We ran HSE06+D3(BJ) on a neutral vanadium-on-W antisite (next to 4 S and 2 Se) in W$_{3}$VS$_{7}$Se in Pm, No. 6 (pure-element reservoirs, 24-atom supercell) (remark: doubtful: it includes the strain energy of another functional's geometry) and found that its formation energy is 0.1 eV.